compound	symmetry	functional	remark	maximum zone-center phonon frequency (no LO-TO splitting) [cm-1]
PtS (platinum sulfide)	P4_2/mmc	optB88-vdW	without LO-TO splitting	460